r2SCAN run on tetragonal Ti5TaIn2 (space group No. 139) finished: plasma energy = 2.54 eV, √⟨v_F²⟩ = 2.46 ×10⁵ m/s, resistivity–mean free path product (ρλ) = 21.8 ×10⁻¹⁶ Ω m², smallest principal plasma frequency = 1.38 eV, largest intraband plasma frequency = 2.95 eV, resistivity–mean free path product along the best axis = 16.5 ×10⁻¹⁶ Ω m²